{"formula": "hafnium selenide HfSe3", "case": "S_Se defect (3-fold site) in a sheet, 1 out of 48", "xc": "LDA", "electron affinity (EA) [eV]": 5.01}